Calculated properties

NbFePtPd intermetallic (I-4m2), on the lattice of VFePtPd | PBEsol | magnetization M: 0.42 μB/atom
ZrFe4Au intermetallic (F-43m), -1% biaxial strain in the (001) plane | r2SCAN+rVV10 | magnetization M: 1.53 μB/atom
Cs2F5MoO (I4mm) | PBEsol0 | magnetization M: 0.11 μB/atom
Cl4Fr2I2Mn (I4/mmm), -1% biaxial strain in the (001) plane | HSE06 | magnetization M: 0.33 μB/atom
orthorhombic CuGeO3 (Pmma), -0.5% uniaxial strain along [010] | r2SCAN+D3(BJ) (remark: not the ground state) | magnetization M: 0.20 μB/atom
MnRuSn4 intermetallic (I422) | mBEEF | magnetization M: 0.56 μB/atom
calcium praseodymium sulfide CaPr2S3 (P-3m1) | HSE03 | magnetization M: 0.71 μB/atom
As2CuMn2O8 (P-1), on the lattice of CuZn2As2O8 | PBEsol | magnetization M: 0.69 μB/atom
Na2Fe2OTe2 (I4/mmm) | PBEsol | magnetization M: 1.11 μB/atom
Hf2TiMnAl3 (P6mm), -2% uniaxial strain along [11-20] | r2SCAN (remark: doubtful) | magnetization M: 0.31 μB/atom
MnAl2 (P4/mmm) | PBEsol | magnetization M: 0.40 μB/atom
MnCoNiCd (F-43m) | PBEsol | magnetization M: 1.11 μB/atom